Simulation summary

1. cubic nickel [#225]: r2SCAN mean density of states in a window of roughly ±0.2 eV centred on E_F 1.285 states/eV per atom, average electron speed at the Fermi level 3.426 10⁵ m/s, spin polarization around the Fermi energy -77.57 %, G_H 107.0 GPa, Hill Young's modulus E_H 277.3 GPa, stiffness matrix element C11 315.9 GPa; vs observed: shear modulus 80 GPa, Young's modulus 215 GPa (99% Ni), C11 247 GPa (fcc, 300 K)